Simulation summary

optB88-vdW run on MoNbSSe3 [P3m1, trigonal], neutral Se monovacancy (site 1 of 3), 24-site supercell, all Δμ = 0 relative to the elemental phases (remark: doubtful: it includes the strain energy of another functional's geometry) finished: E_f = 2.11 eV